formula, space group, case, method, remark, result
(110)-oriented K2HfTe3 surface, C2/m, -, r²SCAN, -, surface energy 0.27 J/m^2
Cu2Sb-type MnAlGe, P4/nmm, (001) surface, r²SCAN, -, surface energy 1.27 J/m^2
(012)-oriented orthorhombic BaCu2S2 surface, -, -, r²SCAN, -, surface energy 0.56 J/m^2
stannite CuZn2GaSe4, I-42m, temperature: 300, Boltzmann equation in the hybrid HSE06, -, "mean phonon thermal conductivity at room temperature from Boltzmann transport with the HSE06 hybrid functional 8.51 W/mK; HSE06-BTE phonon thermal conductivity at room temperature, minimised over all directions 8.16 W/mK; lattice thermal conductivity anisotropy ratio κ_max/κ_min at room temperature (BTE, HSE06) 1.13; phonon ⟨Γ/ω⟩ at room temperature (HSE06, BTE) 1.40 %; off-diagonal share of the lattice thermal conductivity at room temperature in an HSE06 BTE calculation 2.00 %"
(031)-oriented ScO surface, Pmmn, -, r²SCAN, -, surface energy 0.98 J/m^2
(111)-oriented Ba6SnO2 surface, C2/m, -, r2SCAN+rVV10, -, surface energy 0.33 J/m^2
In2Te3, Cc, "wavelength: 405, thickness: 500, diameter: 20, bias: 1.2, gap: HSE06, bands: semilocal", "a photodiode's simulation (drift-diffusion, with HSE06's gap and AMSET on r2SCAN's bands)", -, photodetector bandwidth 34.02 GHz; quantum efficiency η at λ = 405 nm 100 %; efficiency-bandwidth product 34.023 GHz; photocurrent density at saturation 4975.7 A/cm²
jeppeite (K2Ti6O13), -, -, "derived from the Bethe-Salpeter equation (on r2SCAN's bands, from G0W0's gap), with any spin-orbit correction", -, lowest bright exciton energy (incl. any SOC shift) 4.03 eV
NaCl-type TbS, -, -, r²SCAN, 4f moments left out, magnetic moment 0.00 μB per atom
Ti2In2N, R-3m, -, r²SCAN, -, bulk elastic modulus 116 GPa
TiV2O4, P-1, -, r2SCAN+U, -, bulk elastic modulus 166 GPa
Ni5Zn2Sb, Cmmm, -, "r2SCAN, for the best-conducting or the mean polarisation", above a zero of ε1 at 2.70 eV that is too damped to count, Epl of the lowest plasmon mode (best-conducting or average polarization) 16.70 eV
perovskite SrBiO3, -, -, r²SCAN, -, calculated band gap Eg 0.73 eV
AgTe3, Im-3m, -, r2SCAN+rVV10, -, density ρ 7.27 g/cm^3; signed distance to the hull of all other phases (positive above) 11 meV atom⁻¹; cohesive energy (E_coh) 2.69 eV/atom; density of states at the Fermi level 0.61 per eV per atom
Ba3Te2O9, P6_3/mmc, -, TASK, -, calculated TASK band gap indirectness (E_dir − Eg) 0.00 eV
ordered K0.8Na0.2TaO3, Pmm2, -, r2SCANh, -, calculated fundamental gap including spin–orbit effects 3.37 eV; density ρ 7.01 g/cm^3; signed distance to the hull of all other phases (positive above) 5 meV atom⁻¹